First-principles data

[HSE06 on r²SCAN+rVV10 geometries] polar orthorhombic (Pca21) ZrO2 with Sr on 3.12% of the cation sites and compensating vacancies on 1.56% of the O sites, (001) film at +1% biaxial strain, one quasi-random Zr31SrO63 cell, lowest unconstrained path found for polarization reversal in 32 formula units (remark: not checked against measurements): polarisation switching barrier = 18.6 meV per formula unit